Calculated properties

HSE06 run on wurtzite ZnO (P63mc), N_{O} defect, N↑ − N↓ equivalent to 2 μB at q = +1 and 1 μB at q = 0 (remark: one charge is never the lowest (negative U); such values missed their lab check) finished: energy released on relaxing charge state +1 from the equilibrium geometry of charge state 0 to its own = 0.56 eV, Huang–Rhys factor for lattice relaxation after the charge-state change 0 → +1, evaluated in charge state +1 = 23, effective vibrational quantum ħΩ at charge +1 along the generalized coordinate Q between charge states +1 and 0 = 17 meV, energy released on relaxing charge state 0 from the equilibrium geometry of charge state +1 to its own = 0.82 eV, Huang–Rhys factor for lattice relaxation after the charge-state change +1 → 0, evaluated in charge state 0 = 28, effective vibrational quantum ħΩ at charge 0 along the generalized coordinate Q between charge states +1 and 0 = 24 meV
DD-r2SCAN run on 4H-SiC (P63mc), P on Si's site next to interstitial H, on the quasi-cubic site of Si, net spin 0 μB at charge +2 and 1 μB at charge +1, in a metastable form at charge +1 (remark: one charge is never the lowest (negative U); it has rearranged away from the named sites; the pair isn't bound at some charges; such values missed their lab check) finished: energy released on relaxing charge state +2 from the equilibrium geometry of charge state +1 to its own = 0.83 eV
DD-r2SCAN run on monoclinic HfO2 (P21/c), nearest-neighbor V_{O}–Zr_{Hf} pair, 3-coordinate O site, mean O–Hf bond length 2.08 Å, spin-only moments 0 μB (charge +2) and 1 μB (charge +1) (remark: such values missed their lab check) finished: energy released on relaxing charge state +2 from the equilibrium geometry of charge state +1 to its own = 1.25 eV, Huang–Rhys factor for lattice relaxation after the charge-state change +1 → +2, evaluated in charge state +2 = 38, effective vibrational quantum ħΩ at charge +2 along the generalized coordinate Q between charge states +2 and +1 = 28 meV, energy released on relaxing charge state +1 from the equilibrium geometry of charge state +2 to its own = 1.24 eV, Huang–Rhys factor for lattice relaxation after the charge-state change +2 → +1, evaluated in charge state +1 = 37, effective vibrational quantum ħΩ at charge +1 along the generalized coordinate Q between charge states +2 and +1 = 29 meV
HISS run on wurtzite GaN (P63mc), N on Ga's site, net spin 0 μB at charge +2 and 1 μB at charge +1, in a metastable form at charge +1 (remark: a lower electronic state was found; such values missed their lab check) finished: energy released on relaxing charge state +2 from the equilibrium geometry of charge state +1 to its own = 1.04 eV, Huang–Rhys factor for lattice relaxation after the charge-state change +1 → +2, evaluated in charge state +2 = 33, effective vibrational quantum ħΩ at charge +2 along the generalized coordinate Q between charge states +2 and +1 = 28 meV, energy released on relaxing charge state +1 from the equilibrium geometry of charge state +2 to its own = 1.00 eV, Huang–Rhys factor for lattice relaxation after the charge-state change +2 → +1, evaluated in charge state +1 = 37, effective vibrational quantum ħΩ at charge +1 along the generalized coordinate Q between charge states +2 and +1 = 24 meV
HSE06 run on β-Si3N4 (P63/m), Si_{i} defect, N↑ − N↓ equivalent to 0 μB at q = 0 and 1 μB at q = -1 (remark: the spin is unsure; a lower electronic state was found; such values missed their lab check) finished: energy released on relaxing charge state 0 from the equilibrium geometry of charge state -1 to its own = 1.26 eV, energy released on relaxing charge state -1 from the equilibrium geometry of charge state 0 to its own = 1.48 eV
HSE06 run on zinc-blende SiGe, F_{i} defect, alloy with ordered site occupancy, spin-only moment 0 μ_B at charge state +1, 1 μ_B at charge state 0 (remark: the same atoms are lower as another defect; one charge is never the lowest (negative U); such values missed their lab check) finished: energy released on relaxing charge state +1 from the equilibrium geometry of charge state 0 to its own = 0.31 eV, Huang–Rhys factor for lattice relaxation after the charge-state change 0 → +1, evaluated in charge state +1 = 15, effective vibrational quantum ħΩ at charge +1 along the generalized coordinate Q between charge states +1 and 0 = 21 meV, effective vibrational quantum ħΩ at charge 0 along the generalized coordinate Q between charge states +1 and 0 = 16 meV, photoluminescence linewidth at 0 K for recombination of a valence-band hole with the defect in charge state 0 = 0.17 eV
HISS run on diamond cubic Si (Fd-3m), As_{i} defect, N↑ − N↓ equivalent to 0 μB at q = +3 and 1 μB at q = +2 (remark: the same atoms are lower as another defect; it has rearranged away from the named sites; one charge is never the lowest (negative U); such values missed their lab check) finished: energy released on relaxing charge state +3 from the equilibrium geometry of charge state +2 to its own = 1.11 eV, energy released on relaxing charge state +2 from the equilibrium geometry of charge state +3 to its own = 0.12 eV
r²SCAN run on α-Al2O3, O_{i} defect, N↑ − N↓ equivalent to 0 μB at q = 0 and 1 μB at q = -1 (remark: one charge is never the lowest (negative U); from an extrapolated curve; such values missed their lab check) finished: energy released on relaxing charge state -1 from the equilibrium geometry of charge state 0 to its own = 4.23 eV, Huang–Rhys factor for lattice relaxation after the charge-state change 0 → -1, evaluated in charge state -1 = 64
HSE06 run on w-AlN, nearest-neighbor V_{Al}–Y_{Al} pair, spin-polarized, total moment 2 μB at charge state -1 and 1 μB at charge state -2, not the lowest-energy structure but a metastable one at charge state -1 (remark: such values missed their lab check) finished: energy released on relaxing charge state -1 from the equilibrium geometry of charge state -2 to its own = 0.65 eV, Huang–Rhys factor for lattice relaxation after the charge-state change -2 → -1, evaluated in charge state -1 = 12, effective vibrational quantum ħΩ at charge -1 along the generalized coordinate Q between charge states -1 and -2 = 42 meV, energy released on relaxing charge state -2 from the equilibrium geometry of charge state -1 to its own = 0.79 eV, Huang–Rhys factor for lattice relaxation after the charge-state change -1 → -2, evaluated in charge state -2 = 15, effective vibrational quantum ħΩ at charge -2 along the generalized coordinate Q between charge states -1 and -2 = 46 meV
HISS run on low quartz (SiO2), Zn_{Si} defect, spin-polarized, total moment 1 μB at charge state +1 and 0 μB at charge state 0, not the lowest-energy structure but a metastable one at charge state +1 (remark: it has rearranged away from the named sites; the same atoms are lower as another defect; such values missed their lab check) finished: energy released on relaxing charge state +1 from the equilibrium geometry of charge state 0 to its own = 1.43 eV, energy released on relaxing charge state 0 from the equilibrium geometry of charge state +1 to its own = 1.93 eV
DD-r2SCAN run on InGaZnO4 (P2/m), Zn_{In} defect, cation-ordered structure, In site coordinated by 6 O, average distance 2.19 Å, total magnetic moment 2 μB for q = +1 and 1 μB for q = 0 (remark: from an extrapolated curve; such values missed their lab check) finished: energy released on relaxing charge state +1 from the equilibrium geometry of charge state 0 to its own = 0.84 eV, Huang–Rhys factor for lattice relaxation after the charge-state change 0 → +1, evaluated in charge state +1 = 36
HISS run on C (Fd-3m), Hg on C's site, net spin 3 μB at charge +1 and 2 μB at charge 0 (remark: the spin is unsure; such values missed their lab check) finished: energy released on relaxing charge state +1 from the equilibrium geometry of charge state 0 to its own = 0.16 eV, Huang–Rhys factor for lattice relaxation after the charge-state change 0 → +1, evaluated in charge state +1 = 4.1, effective vibrational quantum ħΩ at charge +1 along the generalized coordinate Q between charge states +1 and 0 = 38 meV, energy released on relaxing charge state 0 from the equilibrium geometry of charge state +1 to its own = 0.16 eV, Huang–Rhys factor for lattice relaxation after the charge-state change +1 → 0, evaluated in charge state 0 = 4.0, effective vibrational quantum ħΩ at charge 0 along the generalized coordinate Q between charge states +1 and 0 = 39 meV